DFT results

Na6PoO5 [I4mm, no. 107] by r²SCAN shifted to the HSE06 gap + SOC -> calculated onset–gap separation (E_onset − E_gap) 0.05 eV, threshold energy for direct absorption of 10 per micrometer 2.83 eV, direct optical absorption coefficient α at λ = 589 nm 0.00 per μm, theoretical maximum power conversion efficiency of a 0.5 μm thick solar cell from direct absorption 8.5 %
NaCuAl2Se4 [I-42m, no. 121] by r²SCAN shifted to the HSE06 gap -> calculated onset–gap separation (E_onset − E_gap) 0.07 eV, threshold energy for direct absorption of 10 per micrometer 3.46 eV, direct optical absorption coefficient α at λ = 589 nm 0.00 per μm, theoretical maximum power conversion efficiency of a 0.5 μm thick solar cell from direct absorption 14.7 %